First-principles data

Compound, Case, Method, Remark, Result
amorphous SiOCN containing 11 atomic percent hydrogen (modeled as Si₄₀O₄₀N₁₈C₁₀H₁₄), "one CO2 molecule, at one cell's bottleneck, in a ring of 11 Si, 1 C, 3 N and 7 O atoms, centred 2.17 Å from the nearest atom of the undisturbed glass, closest contact C to H 2.32 Å", r²SCAN+rVV10, "not checked against measurements; the glass is a bond-switching model; for the intact gas, which may also react with the glass", "gas permeation barrier, taken as the maximum insertion energy along the easiest path through the glass with respect to the free gas -0.05 eV; migration barrier from the lowest-energy site to the highest saddle point on the most favorable path through the glass 0.48 eV; zero-point energy (ZPE) correction to the energy barrier for permeation 0.03 eV"
amorphous InGaZnO4 (cooled at 270 K/ps), "Zn atom (bonded to 5 O; 3.59 Å from the defect) at interstitial H (charge -1; as H on metal; nearest metals In at 1.8 Å, In at 2.8 Å, Zn at 3.1 Å, Ga at 3.1 Å and Zn at 3.3 Å)", DFT-r2SCAN, "not checked against measurements; a learned potential made the glass; usually not the lowest form at this charge; without the cell's charged background, about 0.2 eV higher per unit of positive charge; with the core hole its sign may differ", "Zn 1s XPS binding energy shift (initial-state approximation) referenced to the mean of all Zn sites in the defect-free film 0.01 eV; Zn 1s binding energy shift in the initial-state approximation, relative to the same atom without the defect 0.19 eV"
amorphous HfO2 with 6.7 OH per nm², "reaction [C6H5S]* + Hf(NMe2)4 → NMe2* + [C6H5S]Hf(NMe2)3 (Hf(NMe2)4 = tetrakis(dimethylamido)hafnium) at a full inhibitor layer of benzenethiol (bound by PhSH + OH* → C6H5S* + H2O; 4.2 per nm²), less one molecule per cell,, 1.19 nm² cell", rev-vdW-DF2//r²SCAN+rVV10, not checked against measurements; one patch of a glass that a learned potential made, energy change of reaction from isolated reactants to adsorbed products -0.69 eV
gaseous AsHI, name: hydridoiodoarsenic, ωB97M-V//ωB97X-D3(BJ), -, As 4p AO contribution to the excess-electron MO (optimized anion) 91 %; I 5p AO contribution to the excess-electron MO (optimized anion) 8 %; excess-electron orbital RMS radius (optimised anion) 1.9 Å
P-on-In defect near the interface of Al₂O₃ on an In-terminated InP(001) substrate, "0.9 Å into the InP from interface 1, the upper cation-terminated (001) face of InP against Al2O3, at a site bonded to 3 O + 2 P", TASK, one site in one model; the same calculation in HSE06 missed its lab check, "ε(0/-1) − E_VBM, InP 1.12 eV"
W at the (11-24)[1-100] symmetric tilt grain boundary in hcp Ru, "substituting for Ru, 3.1 solute atoms per nm²", DFT-r2SCAN, -, d_min(W-Ru) 2.60 Å; Bader charge of the W solute 0.89 e; expansion normal to the boundary relative to the clean boundary 0.02 Å
reaction of adsorbed MoO₂(NH)Br with adsorbed H to produce adsorbed MoO₂(NH) and HBr on the Mo/N-terminated (001) surface of β-Mo₂N, -, harmonic transition-state theory on optB88-vdW//rev-vdW-DF2, "the same calculation in rev-vdW-DF2 missed its lab check on barriers; the program warned about an electronic state; only an estimate, as no saddle converged", "log10 k_fwd (s⁻¹ per site, unit coverages) at 200 °C -15.7; log10 k_fwd (s⁻¹ per site, unit coverages) at 300 °C -10.3; log10 k_fwd (s⁻¹ per site, unit coverages) at 400 °C -6.6"
polar orthorhombic (space group No. 29) ZrO₂ co-substituted with Ga (3.12% of cation sites) and Sc (3.12% of cation sites) plus compensating O-site vacancies (1.56% of O sites), "zero external stress, single Zr₃₀GaScO₆₃ SQS cell, concerted ferroelectric switching by O migration across the cation layers via Pbcm", r²SCAN+rVV10, -, transition-state cell volume normalized per cation site 32.97 Å^3; computed Eg (at the transition state) 3.85 eV
p-OSG (SiCOH) with 2 CH3 per 3 Si (cell composition Si₂₇C₁₈O₄₅H₅₄), "reaction Si-O + H2O → Si-OH + H-O of one molecule with one Si-O bond, averaged over 3 representative bonds", rev-vdW-DF2 on r²SCAN+rVV10 geometries, the same calculation in r2SCAN+rVV10 missed its lab check on reaction energies; the glass is a bond-switching model, E(product) − E(empty glass) − E(free molecule) 0.05 eV
atomic S adsorbed on α-cristobalite SiO2(101) with 4.9 single silanols per nm², adsorbate density 0.61 nm^-2, RPBE-D3//r²SCAN+rVV10, "the same calculation in r2SCAN+rVV10 missed its lab check; at best metastable, as a reacted form is lower in r2SCAN+rVV10; a bond of the surface opens", adsorption energy E_ads (negative = exothermic) -0.73 eV
"PH3 adsorbed on hydroxylated rutile SnO2(110), with 4.7 terminal OH and 4.7 bridging OH per nm²", "coverage 0.78 per nm², intact", r²SCAN+rVV10, -, adsorbate net charge from Bader analysis 0.04 e; shift in the local vacuum level above the surface upon adsorption -0.13 eV
amorphous SiCN:H with a hydrogen content of 21 at.% (simulation cell Si₄₆N₃₂C₂₆H₂₈), "one triplet O2 molecule, transition state at the bottleneck of one simulation cell, in a ring of 8 Si, 4 C and 4 N atoms, centered 1.68 Å from the nearest atom of the unperturbed glass, shortest contact O–H 1.87 Å", r²SCAN+rVV10, "the glass is a bond-switching model; the search can miss sites where the gas takes an electron or reacts; for the intact gas, which may also react with the glass", net molecular charge (Bader) -0.24 e; spin moment on the molecule normalized to the free-molecule value 0.88; molecular bond length d 1.245 Å; Δr_max of the host atoms 0.37 Å; deformation energy of the glass 0.50 eV